Simulation summary

scalar-relativistic r²SCAN gives an isolated neutral Zr–Pb atom pair (best candidate found for the electronic ground state) a relative energy E_rel of the second-lowest vs. the lowest electronic configuration found at 2.4 Å of 0.02 eV and a relative energy E_rel of the second-lowest vs. the lowest electronic configuration found at 2.6 Å of 0.15 eV.
LAK on r²SCAN geometries predicts that an O atom (bonded to 1 In and 2 Ga; 2.89 Å from the defect) at an O vacancy (charge +2; the missing O was bonded to 2 In and 2 Ga; nearest metals In at 2.3 Å, Ga at 2.5 Å, In at 2.6 Å, Ga at 3.0 Å and Ga at 3.3 Å) in low-density amorphous InGaZnO4 (5.53 g/cm³) (remark: such values missed their lab check; a learned potential made the glass) has a C_Q(¹⁷O) of 5.18 MHz.
DFT-r2SCAN predicts that Rh on Si's site in 4H-SiC (P63mc) (on the hexagonal site of Si, net spin 1 μB at charge 0 and 2 μB at charge -1) has a ΔQ (0/-1) of 0.69 amu^½ Å and a maximum displacement of any atom between the q = 0 and q = -1 geometries of 0.08 Å.
HSE06 on r²SCAN+rVV10 geometries predicts that t-phase HfO2 (P42/nmc) with 18.8% La (cation-site basis) and 4.69% compensating O vacancies (O-site basis) (zero external stress, random alloy modelled by one Hf26La6O61 SQS) (remark: the same calculation in r2SCAN+rVV10 missed its lab check; the polar phase is strongly distorted; the tetragonal cell is distorted, and is tetragonal only on average) has a relative energy with respect to the ferroelectric Pca2_1 phase of -45.8 meV per formula unit.
dielectric-dependent range-separated hybrid r²SCAN gives an adatom of Ag on free-standing monolayer 1T-SnS2 (remark: such values missed their lab check) a (0/1-) charge transition level above the VBM of 3.04 eV, a (0/1-) charge transition level below the CBM of 0.54 eV and a charge-state transition energy E(0/-1) on the absolute vacuum scale of -4.98 eV.
transition-state theory with Eckart tunneling on ωB97M-V//ωB97X-D3(BJ) gives the homogeneous gas-phase protolytic reaction between SiBr4 and CH3OH producing SiBr3OCH3 and HBr (remark: this method missed its lab check on rates) a log10 of the per-collision reaction probability at 100 °C in the high-pressure limit of -13.1, a log10 of the per-collision reaction probability at 200 °C in the high-pressure limit of -11.4, a log10 of the per-collision reaction probability at 300 °C in the high-pressure limit of -10.3 and a log10 of the per-collision reaction probability at 400 °C in the high-pressure limit of -9.4.
scalar-relativistic MP2 gives an isolated pair of neutral He and Br atoms (lowest electronic state found, relative to the separate atoms) (remark: not checked against measurements) a pair potential V(r) at r = 2.2 Å of 0.260 eV, a pair potential V(r) at r = 2.4 Å of 0.115 eV, a pair potential V(r) at r = 2.6 Å of 0.046 eV and a pair potential V(r) at r = 2.8 Å of 0.014 eV.
ωB97M-V//ωB97X-D3(BJ) gives the gas-phase ion-pair formation e⁻ + ScCl2(OEt) → ScCl2⁻ + OEt⁺ (rearranged) + e⁻ (remark: not checked against measurements; unsure, as CCSD(T) disagrees) a thermochemical threshold at 0 K of 9.67 eV.
DFT (LDA) predicts that anatase TiO2:B (2 B replacing Ti, 1 O vacancy, 8-formula-unit cell) (most favorable arrangement found, P1 symmetry, no external stress, a ≤ b in the ideal anatase frame) (remark: not checked against measurements; the anatase cell is probably only metastable; includes local shifts around the defects) has an average Ti polar off-centering along a of 0.064 Å, an average Ti polar off-centering along b of 0.025 Å, an average polar displacement of Ti along c of 0.103 Å and an ionic polarisation (point-charge model, formal valences) of 31.5 μC/cm2.
HSE06 ΔSCF gives an O atom (bonded to 2 Ga at 1.87 to 1.94 Å and 2 Zn at 2.09 to 2.21 Å; 5.1 Å into the amorphous InGaZn4O7 from the interface) in a stack of amorphous InGaZn4O7 capped with amorphous HfO2 (remark: atoms' shifts narrowly missed their lab check; one small model of the interface) an oxygen 1s binding energy minus its average over the interior of the amorphous InGaZn4O7 layer of 1.18 eV.
ωB97M-V//r²SCAN+rVV10 predicts that the reaction BuPO3H2 → O2P(OH)Bu* + H* (by O-H scission; BuPO3H2 = butylphosphonic acid) on amorphous WO3 slab with a surface OH density of 4.1 per nm², modeling the native oxide on tungsten (1.46 nm² supercell) (remark: r2SCAN+rVV10 missed its lab check on barriers; a lower path may exist; one patch of a glass that a learned potential made) has an activation energy Ea referenced to the adsorbed state of 0.55 eV and a transition-state energy relative to the separated reactants of -1.01 eV.
r²SCAN+rVV10//rev-vdW-DF2 predicts that CH3C(CH3)NCCH adsorbed on Co/Si-terminated CoSi(100) (remark: the same calculation in rev-vdW-DF2 missed its lab check; the slab's lower magnetic state isn't used) has an adsorption energy E_ads (negative = bound) of -2.85 eV and a formation energy (gas-phase references: CH4, NH3, H2) of 5.94 eV.